{"compound": "Na6OTe2", "space_group": "Fm-3m", "method": "DFT (PBEsol)", "remark": "without LO-TO splitting", "highest zone-center phonon [cm-1]": 420}
{"compound": "VGe2", "space_group": "I4/mmm", "method": "DFT (PBEsol)", "remark": "without LO-TO splitting", "highest zone-center phonon [cm-1]": 245}